Calculated properties

compound, symmetry, theory, remark, formation energy [eV per atom]
Lu2MgGe2, P4/mbm, DFT (LDA), doubtful: it includes the strain energy of another functional's geometry, -0.76